DFT results

Calculations on HBr on clean GaAs(110) (undissociated, 0.74 molecules/nm²) with r²SCAN+rVV10 (remark: at best metastable, as a reacted form is lower in r2SCAN+rVV10) yield a length of the shortest adsorbate-to-surface Br-Ga bond of 2.93 Å and a largest Δd(Br-H) on adsorption of 0.011 Å.